Simulation summary

Formula, Space group, System, Functional, Remark, Result
Pb6S5, C2/m, "(110) surface, 17.6 Å film", N12, -, average DOS within approximately ±0.2 eV of the Fermi level 0.275 states/eV per atom
(10-11)-oriented rhombohedral Bi4AuPd2 surface, R-3m, 11.8 Å thick layer, HISS, doubtful, average DOS within approximately ±0.2 eV of the Fermi level 0.227 states/eV per atom
(11-20)-oriented rhombohedral Sn2Zn2LaMg2 surface, R-3m, 7.0 Å thick layer, r2SCAN+SOC, -, average DOS within approximately ±0.2 eV of the Fermi level 0.357 states/eV per atom
(100)-oriented orthorhombic Ga6Mg2Ba surface, Immm, 8.6 Å thick layer, r2SCAN+SOC, doubtful, average DOS within approximately ±0.2 eV of the Fermi level 0.321 states/eV per atom
Hf2RuAl3, P63/mmc, "(10-10) surface, 13.6 Å film", DFT (PBEsol), -, average DOS within approximately ±0.2 eV of the Fermi level 0.827 states/eV per atom
(101)-oriented tetragonal Au3TiMg2 surface, P4/mmm, 9.1 Å thick layer, DFT-LDA, -, average DOS within approximately ±0.2 eV of the Fermi level 0.695 states/eV per atom; maximum local spin moment 0.006 Bohr magnetons
(10-10)-oriented hexagonal ZrSc2O surface, P6_3/mmc, 8.2 Å thick layer, r2SCAN+D3(BJ), -, average DOS within approximately ±0.2 eV of the Fermi level 1.099 states/eV per atom
Ca2Fe2Ge2N, C2/m, -, hybrid DFT (HSE06), -, average DOS within approximately ±0.2 eV of the Fermi level 0.285 states/eV per atom
monoclinic SnHf3Se6Te2, Cm, "sheet, 1L", BEEF-vdW, -, average DOS within approximately ±0.2 eV of the Fermi level 0.172 states/eV per atom
Rh2CoSe6, C2/m, "(110) surface, 14.3 Å film", hybrid DFT (HSE06), -, average DOS within approximately ±0.2 eV of the Fermi level 0.237 states/eV per atom
Au3Hf2, -, "(110) film, approx. thickness 7 Å, Hg instead of the outermost Au", DFT-LDA, -, average DOS within approximately ±0.2 eV of the Fermi level 1.148 states/eV per atom
(11-20)-oriented hexagonal AuV4SiC2 surface, P-6m2, 5.8 Å thick layer, r2SCAN+SOC, -, average DOS within approximately ±0.2 eV of the Fermi level 0.816 states/eV per atom